Simulation summary

HSE06 run on AuLuSi (space group P-6m2, hexagonal) (remark: doubtful) finished: DOS within ~0.4 eV of EF = 0.174 states/eV per atom
r²SCAN run on AgS3Ta (space group Cmcm, orthorhombic) (remark: doubtful: the average over energy may be far from the value at the Fermi level itself, and can even change the other way) finished: DOS within ~0.4 eV of EF = 0.039 states/eV per atom
r2SCAN+rVV10 run on AlCuPt2 (space group P4/mmm, tetragonal) finished: DOS within ~0.4 eV of EF = 0.208 states/eV per atom
r2SCAN+rVV10 run on YScIn6 (space group P4/mmm), Ge substituting for In (next to 8 In and 4 Y), 1 in 24 finished: DOS within ~0.4 eV of EF = 0.394 states/eV per atom